DFT results

| Compound | Space group | Case | Functional | Remark | Result |
|---|---|---|---|---|---|
| As8 Ge1 Mg4 Sn3 | P1 | - | TPSS | - | electron band mass 0.08 m₀ |
| hafnium zirconium palladium sulfide HfZrPdS<sub>6</sub> | P1 | (010)-plane biaxial strain: -1% | SevenNet-l3i5+D3(BJ) (machine-learned potential) | - | strain energy per atom 1.867 meV atom⁻¹; average in-plane normal stress (+ tensile, − compressive) -1.507 GPa |
| Ce<sub>5</sub>Zn<sub>3</sub> intermetallic | P6<sub>3</sub>/mcm | in the La<sub>5</sub>Zn<sub>3</sub> lattice | PBEsol+SOC | - | magnetization M 0.7 μB per atom |
| lithium magnesium aluminum selenide LiMg<sub>2</sub>AlSe<sub>4</sub> | I-4 | - | HSE12+SOC | without LO-TO splitting | highest phonon wavenumber at q = 0 (without LO–TO splitting) 387 cm^-1 |
| MoNi<sub>5</sub>Al<sub>4</sub> intermetallic | P4/mmm | (001)-plane biaxial strain: +1% | PET-OMat-S (machine-learned potential) | - | strain energy per atom 0.842 meV atom⁻¹; average in-plane normal stress (+ tensile, − compressive) 1.105 GPa |
| cesium beryllium arsenide CsBe<sub>4</sub>As<sub>3</sub> | P4/mmm | uniaxial strain ε = +3% along [001] | DFT (PBEsol) | - | electron band mass 0.36 m₀ |
| copper silver selenide Cu<sub>5</sub>AgSe | P4/mmm | - | HSE06 hybrid DFT | - | N(E) within ~0.2 eV of E<sub>F</sub> 0.207 states/eV per atom |
| Sn3CuNi2 | R-3c | on the lattice of Sn3CuAg2 | SevenNet-l3i5 (machine-learned potential) | - | arithmetic mean of the Voigt and Reuss shear moduli 17.54 GPa; modulus of elasticity (Hill average) 42.68 GPa; elastic stiffness coefficient c<sub>11</sub> 45.52 GPa; elastic stiffness coefficient c<sub>12</sub> 15.60 GPa; elastic stiffness coefficient c<sub>13</sub> 11.89 GPa; elastic stiffness coefficient c<sub>33</sub> 56.64 GPa |